DFT results

Al2PSb (space group R3m), (11-20) surface, 8.2 Å film by PW91 -> theoretical smallest direct gap 1.227 eV
K2NiF4-type Rb2MgF4 (space group I4/mmm), Au_Mg center, on 1 of 5 sublattice sites by GGA-PBEsol -> cell spin magnetic moment 1 μ_B, maximum local spin moment 0.513 μ_B